DFT results

When substitutional Zn on the Al site complexed with an interstitial H atom in alpha-Al2O3 (charge +2, spin 1, about C1 symmetry, nucleus: Zn with 3 O at 1.86 to 1.89 Å, part of the defect, 3.12 Å from the atom with the most spin) is calculated with DD-PBE0 on HSE06 geometries, the CQ(⁶⁷Zn) is 46.4 MHz and the Voronoi spin population of the atom is -0.001 electrons.

When substitutional Tc on the Zn site in wurtzite ZnO (charge +3, spin 1, about C3v symmetry, nucleus: Zn with 4 O at 1.95 to 2.09 Å, 3.45 Å from the atom with the most spin, mean of 3 alike) is calculated with HSE, the CQ(⁶⁷Zn) is 17.0 MHz, the quadrupolar asymmetry parameter ηQ is 0.18, the Voronoi spin population of the atom is 0.006 electrons, the local s-channel spin population (PAW-sphere projection) is 0.001 electrons, the PAW-sphere p spin population of the atom is 0.002 electrons and the atomic d spin population ρd (PAW sphere) is 0.002 electrons.